First-principles data

Crystal  Symmetry  System  Theory  Remark  Result
CaNi3O4  Pm-3n  P substituting for O, 1 in 16  HISS  -  net spin moment of the cell 1 μB; largest spin moment on one atom 0.398 μB
β′-MoO3  P21/c  Hf substituting for Mo (site 2 of 2), 1 in 8  PBEsol+SOC  -  net spin moment of the cell 2 μB; largest spin moment on one atom 0.543 μB; largest orbital moment on one atom, in size 0.012 μB
Ba4SeTe3  Pmmm  neutral Ba vacancy (site 1 of 3), 32-atom cell  HSE12  doubtful  net spin moment of the cell 2 μB
natrochalcite-type NaH₃Co₂Mo₂O₁₀  -  Ga_Co, 1/4 substitution  r2SCAN meta-GGA  -  net spin moment of the cell 8 μB; largest spin moment on one atom 2.580 μB
CoC6N6H3  P-31m  neutral Li interstitial, 32-atom cell  TASK  -  net spin moment of the cell 0.994 μB; largest spin moment on one atom 0.814 μB
ZnO  R3m  V_Zn⁰ (site 1 of 4), 32-atom supercell  DFT (PBEsol)  doubtful: the moment doesn't fit the electron count, so bands are partly filled on this k-mesh  net spin moment of the cell 1.363 μB; largest spin moment on one atom 0.291 μB
Li₃BrI₂  Imm2  Se_I, 1/18 substitution  r2SCAN+rVV10  -  net spin moment of the cell 1 μB; largest spin moment on one atom 0.562 μB
Ba4Ta2O9  P63/m  Pb substituting for Ta, 1 in 4  DFT-LDA  -  net spin moment of the cell 0.999 μB; largest spin moment on one atom 0.099 μB
TlAgGeF₆  P312  O_F, doped with 16.7% oxygen  r2SCAN meta-GGA  -  net spin moment of the cell 1 μB; largest spin moment on one atom 0.391 μB
In₂Sc₃YN₆  P3̄m1  V_N⁰ (next to 3 In and 3 Y), 36-atom supercell  r2SCANh  doubtful  net spin moment of the cell 0.999 μB
IrNiSr₃O₆  R3̄c  Irᵢ⁰, 44-atom supercell  r2SCAN meta-GGA  -  net spin moment of the cell 11 μB; largest spin moment on one atom 1.646 μB
AgMgCsS₂  Cmme  V_Mg⁰, 30-atom supercell  DFT (PBEsol)  doubtful: the moment doesn't fit the electron count, so bands are partly filled on this k-mesh  net spin moment of the cell 1.666 μB; largest spin moment on one atom 0.221 μB
KAgO2  Pmmm  neutral K vacancy, 32-atom cell  AM05  doubtful  net spin moment of the cell 0.223 μB; largest spin moment on one atom 0.010 μB
BaAlBO3F2  P-62c  P substituting for O, 1 in 18  optPBE-vdW  -  net spin moment of the cell 1 μB; largest spin moment on one atom 0.347 μB
Ga₂In₅As₇  R3m  V_In⁰ (site 2 of 5), 42-atom supercell  HSE06 hybrid DFT  doubtful  net spin moment of the cell 1 μB
In₂PBi  I4̄2d  Sn_Bi, 1/8 substitution  AK13  doubtful  net spin moment of the cell 0.242 μB; largest spin moment on one atom 0.076 μB